CuAu-I-type MnNi (under an applied pressure of 3 GPa) was studied in DFT-PBE (remark: doubtful: the run may have ended in a false, metastable or unconverged electronic or spin state), where its DOS near EF (about ±0.4 eV) equals 0.906 states/eV per atom and its largest atomic spin magnetic moment equals 2.955 μ_B. Ta6AlSiC4 (space group P-6m2) was studied in DFT (r2SCAN), where its DOS near EF (about ±0.4 eV) equals 0.306 states/eV per atom.